DFT results

Q: What does r2SCAN give for Heusler Pd2MnGe (Fm-3m)?
A: The mean atomic volume is 14.8 Å³ per atom.